Calculated properties

With DFT (r2SCAN), we obtain for the (1 0 0) facet of tetragonal germanium phosphide (I4mm, No. 107) a work function of 4.9 eV. With DFT (r2SCAN), we obtain for the (01-11) facet of trigonal AlCo2Si2 (P-3m1, No. 164) (NM calculation) a work function of 4.7 eV.